Computed values

PBEsol ΔSCF on r2SCAN+rVV10 geometries run on bare α-Al2O3(0001), surface Al atom (bonded to 3 O, and to F of the adsorbate; 0.3 Å above the adsorbate-free surface's top heavy atom; Al-O 1.71 to 1.74 Å, Al-adsorbate F 1.78 Å) beside intact adsorbed SF4, coverage 0.73 per nm² (remark: its lab check passed, but had no case like this; partly dissociated, with a bond stretched by over 18%; at best metastable, as a reacted form is lower) finished: Al 2p3/2 BE shift from the substrate signal = 0.06 eV
HSE06 ΔSCF on r2SCAN+rVV10 geometries run on AlN (0001) face with adsorbed fluorine (F/top-layer Al atomic ratio = 0.75), surface Al atom (bonded to F and 3 N; 1.7 Å below the adsorbate-free surface's top heavy atom; one of 2 alike) beside intact adsorbed TiCl4, coverage 1.00 per nm² (remark: its lab check passed, but had no case like this; the slab has an unscreened polarization field; the slab's own field lowers the top's lines by roughly 0.55 eV against the substrate's; a bond of the surface opens) finished: Al 2p3/2 BE shift from the substrate signal = -0.29 eV